Simulation summary

Calculations on PH3 adsorbed on α-cristobalite SiO2(101) with 4.9 F per nm² (coverage 0.61 per nm², intact) with r²SCAN+rVV10 (remark: not checked against measurements) yield an adsorbate binding energy E<sub>b</sub> (more negative = stronger binding) of -0.25 eV.